Simulation summary

With r2SCAN meta-GGA, we obtain for a C-on-Si substitution next to an O-on-N substitution in beta-Si3N4 (q = +1, N site (3 × Si, 1.73 Å)) a ⟨q_Bader⟩ over 3 N atoms at 1.9 Å from the defect centre of -1.82 e, a ⟨q_Bader⟩ over 2 Si atoms at 2.5 Å from the defect centre of 3.12 e, a N Bader charge (one atom, 2.9 Å from the defect center) of -2.30 e, a ⟨q_Bader⟩ over 2 Si atoms at 2.9 Å from the defect centre of 3.07 e, a ⟨q_Bader⟩ over 2 N atoms at 3.1 Å from the defect centre of -2.31 e and a ⟨q_Bader⟩ over 2 Si atoms at 3.2 Å from the defect centre of 3.08 e.

Calculations on an N atom (in C8H25N4Zr; bonded to 2 C and Zr; one of 3 alike) of reacted Zr(NMe2)4 (turned into C8H25N4Zr (with H from the slab, on O)) on α-SiO2(0001) (quartz) with 9.7 geminal Si–OH groups per nm² (areal coverage of 0.70 per square nanometer) with r2SCAN on r2SCAN+rVV10 geometries (remark: other products may be lower) yield a N Bader charge (ground state) of -1.29 e, a Q_Bader of N (final state, incl. core-hole charge) of -1.21 e, a Bader electrons gained by the adsorbate upon core-hole creation (overestimates the charge transfer) of 0.08 and a full span of initial-state N 1s XPS shifts within the set of like atoms (highest − lowest) of 0.46 eV.

With r2SCAN on r2SCAN+rVV10 geometries, we obtain for a surface N atom (bonded to 2 H and Al, and to Al of the adsorbate; donating an H bond to N; level with the adsorbate-free surface's top heavy atom) beside the adsorbed product of the step N-H* + N-AlMe2* → (N)2AlMe* + CH4 (earlier: AlMe3 monomer binds at N-H and loses Me as CH4) on AlN(10-10), with one NH2 on each top Al and one H on each top N (coverage 1.08 per nm²) (remark: the product may have lower forms) a N Bader charge (ground state) of -1.75 e and a Q_Bader of N (final state, incl. core-hole charge) of -1.48 e.

Calculations on an N atom (bonded to 2 C and Zr; one of 2 alike) of intact adsorbed Zr(NMe2)4 on Ru(0001) with one hcp-bound O atom per four top-layer Ru atoms (2×2 periodicity) (areal coverage of 0.99 per square nanometer) with r2SCAN on r2SCAN+rVV10 geometries (remark: the hole is probably overscreened in this small cell) yield a Q_Bader of N (final state, incl. core-hole charge) of -1.19 e and a Bader electrons gained by the adsorbate upon core-hole creation (overestimates the charge transfer) of 0.61.